Formula; Case; Theory; Remark; Mean bond length of surface oxygen with 2 cation neighbours [angstrom]; Average Bader charge of surface O_2c [e]; Mean bond length of surface oxygen with 4 cation neighbours [angstrom]; Average Bader charge of surface O_4c [e]
a free-standing (010) film of 6 cation layers cut from monoclinic (P21/c) Hf0.5Zr0.5O2; Hf and Zr in alternate planes, at +3% biaxial strain, bare; r2SCAN+rVV10; not checked against measurements; 2.01; -1.25; 2.26; -1.38